DFT results

| Compound | Space group | Theory | Remark | Formation energy [eV/atom] |
|---|---|---|---|---|
| Ru2CaSrO6 | I-42m | DFT-PBEsol | doubtful: it includes the strain energy of another functional's geometry | -1.85 |
| Hf2N (dihafnium nitride) | P42/mnm | revPBE | - | -1.23 |